First-principles data

Compound  Case  Theory  Remark  Result
a-Si3N4 slab terminated by NH2 (4.3 nm⁻²) and NH (4.3 nm⁻²)  reaction [C5H7O2]* + Hf(NMe2)4 → NMe2* + [C5H7O2]Hf(NMe2)3 (Hf(NMe2)4 = tetrakis(dimethylamido)hafnium) at a full inhibitor layer of acetylacetone (enol) (bound by Hacac + NH2* → C5H7O2* + NH3; 3.4 per nm²), 1.16 nm² cell  HSE06-D3(BJ)//r²SCAN+rVV10  not checked against measurements; from a constrained structure, not a true saddle; its edge-sharing tetrahedra may be unusually reactive; one patch of a glass that a learned potential made; other bonds change too; the slab has a lower form  transition-state energy relative to the separated reactants 4.96 eV; activation barrier relative to the adsorbed state 5.89 eV
a-SiO2 slab with 4.1 surface OH per nm²  reaction O-[C3H9Si]* + InCp → O-In* + [C3H9Si]C5H5 (InCp = (cyclopentadienyl)indium) at a full inhibitor layer of (dimethylamino)trimethylsilane (bound by SiMe3(NMe2) + H* → SiC3H9* + C2H7N; 2.8 per nm²), 1.45 nm² cell  rev-vdW-DF2//r²SCAN+rVV10  not checked against measurements; one patch of a glass that a learned potential made; the slab has a lower form  transition-state energy relative to the separated reactants 2.09 eV; activation barrier relative to the adsorbed state 2.46 eV; reaction energy to the adsorbed products, relative to the separated reactants 0.75 eV; overall reaction energy, separated reactants to separated products 1.19 eV
bare Ru(0001) surface  reaction Hf(NMe2)4 → C8H23HfN4* + H* (by C-H scission; Hf(NMe2)4 = tetrakis(dimethylamido)hafnium) at a full inhibitor layer of isopropanol (bound by iPrOH → C3H7O* + ½ H2; 3.8 per nm²), less one molecule per cell,, 1.57 nm² cell  rev-vdW-DF2//r²SCAN+rVV10  not checked against measurements; the inhibitors move aside, over an unknown barrier  transition-state energy relative to the separated reactants -0.19 eV; activation barrier relative to the adsorbed state 0.12 eV; increase in TS energy caused by the inhibitor, relative to the uninhibited surface, each at its best site 2.65 eV
bare W(110)  reaction [C5H14NSi]* + HfCp2Cl2 → Cl* + [C5H14NSi]Hf(C5H5)2Cl* (HfCp2Cl2 = dichlorobis(cyclopentadienyl)hafnium) at a full inhibitor layer of (dimethylamino)trimethylsilane (bound by SiMe3(NMe2) → SiC5H14N* + ½ H2; 2.0 per nm²), 1.48 nm² cell  r²SCAN+rVV10  not checked against measurements; the top may be a constrained point on the way into the layer  transition-state energy relative to the separated reactants 0.82 eV; activation barrier relative to the adsorbed state 1.39 eV
amorphous Al2O3 with 7.2 OH per nm²  reaction OctPO3H2 → C8H18O3P* + H* (by O-H scission; OctPO3H2 = octylphosphonic acid), 2.22 nm² cell  rev-vdW-DF2//r²SCAN+rVV10  r2SCAN+rVV10 missed its lab check on barriers; one patch of a glass that a learned potential made; other bonds change too; the slab has a lower form  transition-state energy relative to the separated reactants -1.97 eV
a-HfO2 slab with 6.7 surface OH per nm²  reaction O-H* + MoCl5 → O-MoCl4* + HCl at a full inhibitor layer of butanethiol (bound by BuSH + OH* → C4H9S* + H2O; 3.3 per nm²), 1.19 nm² cell  rev-vdW-DF2//r²SCAN+rVV10  not checked against measurements; from a constrained structure, not a true saddle; one patch of a glass that a learned potential made; the products lie above the transition state  transition-state energy relative to the separated reactants 0.18 eV; increase in TS energy caused by the inhibitor, relative to the uninhibited surface, each at its best site 1.81 eV
bare TiN(100)  reaction [C5H4N]* + Mo(PhEt)2 → [C5H4N]Mo(PhEt)* + PhEt (Mo(PhEt)2 = bis(ethylbenzene)molybdenum) at a full inhibitor layer of pyridine (bound by pyridine → C5H4N* + ½ H2; 4.5 per nm²), 1.78 nm² cell  rev-vdW-DF2//r²SCAN+rVV10  not checked against measurements; a structure isn't fully relaxed; from a constrained structure, not a true saddle  transition-state energy relative to the separated reactants 5.58 eV
hydroxylated m-ZrO2(-111) surface (4.5 bridging OH/nm²)  reaction O-H* + Zr(NMe2)4 → O-Zr(NMe2)3* + HNMe2 (Zr(NMe2)4 = tetrakis(dimethylamido)zirconium) at a full inhibitor layer of bis(dimethylamino)dimethylsilane (bound by SiMe2(NMe2)2 + H* → SiC4H12N* + C2H7N; 2.3 per nm²), 1.33 nm² cell  r²SCAN+rVV10  not checked against measurements; from a constrained structure, not a true saddle; the reference layer relaxed to a lower form  transition-state energy relative to the separated reactants 4.43 eV; activation barrier relative to the adsorbed state 5.05 eV; increase in TS energy caused by the inhibitor, relative to the uninhibited surface, each at its best site 7.01 eV
bare Cu(111) surface  reaction HfCp(NMe2)3 → C11H22HfN3* + H* (by C-H scission; HfCp(NMe2)3 = (cyclopentadienyl)tris(dimethylamido)hafnium) at a full inhibitor layer of methanesulfonic acid (bound by MeSO3H → CH3SO3* + ½ H2; 5.4 per nm²), less one molecule per cell,, 1.48 nm² cell  optB88-vdW//r²SCAN+rVV10  not checked against measurements; an unconfirmed saddle; the inhibitors move aside, over an unknown barrier; the reference layer relaxed to a lower form  transition-state energy relative to the separated reactants -0.34 eV; activation barrier relative to the adsorbed state 0.72 eV; increase in TS energy caused by the inhibitor, relative to the uninhibited surface, each at its best site 0.19 eV